Calculated properties

DFT-r2SCAN gives HI$_{2}$K in I4/mcm, #140 a theoretical direct band gap of 4.322 eV.